crystal & symmetry & system & functional & result \\
\hline
K$_{2}$LiScP$_{2}$ & Ibam & - & the Bethe-Salpeter equation (on r²SCAN's bands) & BSE-calculated electron–hole binding energy of the lowest-lying spin-singlet exciton 0.448 eV; exciton singlet–triplet splitting 35.8 meV \\
LuSBr & Pmmn & - & the Bethe-Salpeter equation (on r²SCAN's bands) & BSE-calculated electron–hole binding energy of the lowest-lying spin-singlet exciton 0.440 eV; energy of the first bright exciton relative to the lowest singlet exciton 313 meV; exciton singlet–triplet splitting 94.2 meV \\
double perovskite Ba2CdWO6 & Fm-3m & gap: HSE06 & the Bethe-Salpeter equation (on r²SCAN's bands) & BSE-calculated electron–hole binding energy of the lowest-lying spin-singlet exciton 1.139 eV; energy of the first bright exciton relative to the lowest singlet exciton 364 meV; total oscillator strength density of the lowest-lying bright exciton 1.98 per nm³; polarization-maximized oscillator strength of the lowest bright excitonic transition 2.0 per nm³; exciton singlet–triplet splitting 364.3 meV \\
spinel-like lithium cobaltate & - & - & the Bethe-Salpeter equation (on r²SCAN's bands) & BSE-calculated electron–hole binding energy of the lowest-lying spin-singlet exciton 1.365 eV; energy of the first bright exciton relative to the lowest singlet exciton 950 meV; exciton singlet–triplet splitting 670.4 meV \\
RbAuF$_{4}$ & I4/mcm & - & the Bethe-Salpeter equation (on r²SCAN's bands) & BSE-calculated electron–hole binding energy of the lowest-lying spin-singlet exciton 4.502 eV; energy spacing from the lowest singlet exciton (S$_{1}$) to the first nondark one 2577 meV; exciton singlet–triplet splitting 477.1 meV \\
Na$_{2}$PtH$_{4}$ & I4/mmm & - & the Bethe-Salpeter equation (on r²SCAN's bands) & BSE-calculated electron–hole binding energy of the lowest-lying spin-singlet exciton 0.699 eV; energy of the first bright exciton relative to the lowest singlet exciton 0.000 meV; total oscillator strength density of the lowest-lying bright exciton 1.86 per nm³; polarization-maximized oscillator strength of the lowest bright excitonic transition 5.6 per nm³; exciton singlet–triplet splitting 796.1 meV \\
cristobalite-like BPO$_{4}$ & - & - & the Bethe-Salpeter equation (on r²SCAN's bands) & BSE-calculated electron–hole binding energy of the lowest-lying spin-singlet exciton 1.383 eV; energy of the first bright exciton relative to the lowest singlet exciton 668 meV; energy spacing from the lowest singlet exciton (S$_{1}$) to the first nondark one 561 meV; exciton singlet–triplet splitting 455.3 meV \\
Ba$_{2}$PCl & R$\bar{3}$m & - & the Bethe-Salpeter equation (on r²SCAN's bands) & BSE-calculated electron–hole binding energy of the lowest-lying spin-singlet exciton 0.288 eV; energy of the first bright exciton relative to the lowest singlet exciton 11 meV; energy spacing from the lowest singlet exciton (S$_{1}$) to the first nondark one 11 meV; total oscillator strength density of the lowest-lying bright exciton 0.64 per nm³; polarization-maximized oscillator strength of the lowest bright excitonic transition 1.0 per nm³; exciton singlet–triplet splitting 57.1 meV \\
CsLaTiO$_{4}$ & P4/nmm & - & the Bethe-Salpeter equation (on r²SCAN's bands) & BSE-calculated electron–hole binding energy of the lowest-lying spin-singlet exciton 0.572 eV; exciton singlet–triplet splitting 6.3 meV \\
Rb2TiO3 & Cmcm & gap: HSE06 & the Bethe-Salpeter equation (on r²SCAN's bands) & BSE-calculated electron–hole binding energy of the lowest-lying spin-singlet exciton 1.650 eV; energy of the first bright exciton relative to the lowest singlet exciton 58 meV; total oscillator strength density of the lowest-lying bright exciton 0.55 per nm³; polarization-maximized oscillator strength of the lowest bright excitonic transition 1.7 per nm³; exciton singlet–triplet splitting 72.9 meV \\
Th$_{2}$GeO$_{6}$ & Ccce & - & the Bethe-Salpeter equation (on r²SCAN's bands) & BSE-calculated electron–hole binding energy of the lowest-lying spin-singlet exciton 0.674 eV; energy of the first bright exciton relative to the lowest singlet exciton 85 meV; energy spacing from the lowest singlet exciton (S$_{1}$) to the first nondark one 75 meV; total oscillator strength density of the lowest-lying bright exciton 0.11 per nm³; polarization-maximized oscillator strength of the lowest bright excitonic transition 0.3 per nm³; exciton singlet–triplet splitting 93.2 meV \\
Cu$_{2}$MgZrO$_{4}$ & C2/m & - & the Bethe-Salpeter equation (on r²SCAN's bands) & BSE-calculated electron–hole binding energy of the lowest-lying spin-singlet exciton 0.271 eV; energy of the first bright exciton relative to the lowest singlet exciton 0.000 meV \\
Li$_{2}$AuCl$_{3}$ & P2/c & - & the Bethe-Salpeter equation (on r²SCAN's bands) & BSE-calculated electron–hole binding energy of the lowest-lying spin-singlet exciton 0.622 eV; energy of the first bright exciton relative to the lowest singlet exciton 376 meV; energy spacing from the lowest singlet exciton (S$_{1}$) to the first nondark one 130 meV; exciton singlet–triplet splitting 837.3 meV \\
CaHg$_{2}$F$_{6}$ & P$\bar{6}$2m & gap: HSE06 & the Bethe-Salpeter equation (on r²SCAN's bands) & BSE-calculated electron–hole binding energy of the lowest-lying spin-singlet exciton 0.499 eV; energy of the first bright exciton relative to the lowest singlet exciton 120 meV; total oscillator strength density of the lowest-lying bright exciton 0.14 per nm³; polarization-maximized oscillator strength of the lowest bright excitonic transition 0.2 per nm³ \\
SrCaO2 & I41/amd & gap: HSE06 & the Bethe-Salpeter equation (on r²SCAN's bands) & BSE-calculated electron–hole binding energy of the lowest-lying spin-singlet exciton 0.515 eV; energy of the first bright exciton relative to the lowest singlet exciton 0.000 meV; total oscillator strength density of the lowest-lying bright exciton 1.06 per nm³; polarization-maximized oscillator strength of the lowest bright excitonic transition 1.6 per nm³; exciton singlet–triplet splitting 35.8 meV \\
Ba$_{3}$SiTeS$_{4}$ & Pnma & - & the Bethe-Salpeter equation (on r²SCAN's bands) & BSE-calculated electron–hole binding energy of the lowest-lying spin-singlet exciton 0.430 eV; energy spacing from the lowest singlet exciton (S$_{1}$) to the first nondark one 0.000 meV; exciton singlet–triplet splitting 105.9 meV \\